Tl2SnVBr6 in P21/c / r2SCAN+U+rVV10 / net magnetization: 0.0 μB/atom
rhombohedral Mn5 Ni1 O24 P6 in R3 / r2SCAN+U / net magnetization: 0.3 μB/atom
cubic Ni2 V1 Zn1 in Fm-3m / DFT (r2SCAN) / net magnetization: 0.3 μB/atom
cubic C1 Co3 Y1 in Pm-3m / DFT (r2SCAN) / net magnetization: 0.7 μB/atom
Li3Y3VS8 in R-3m / DFT (r2SCAN) / net magnetization: 0.0 μB/atom
orthorhombic B4 Fe2 Ir3 Y2 in Fmmm / DFT (r2SCAN) / net magnetization: 0.0 μB/atom
orthorhombic Co1 Ga4 Ir1 Y2 in Amm2 / DFT (r2SCAN) / net magnetization: 0.0 μB/atom
monoclinic F9 Li2 Rb3 V1 in C2/m / r2SCAN+U / net magnetization: 0.1 μB/atom
hexagonal cerium bromide in P6_3/m / r2SCAN+U / net magnetization: 0.2 μB/atom
CoNiPd2 in P-1 / DFT (r2SCAN) / net magnetization: 0.9 μB/atom
trigonal Cs1 Fe2 I8 Na1 in P-3 / r2SCAN+U+rVV10 / net magnetization: 0.0 μB/atom
orthorhombic Ba2 Mn1 O4 in Pnma / r2SCAN+U / net magnetization: 0.0 μB/atom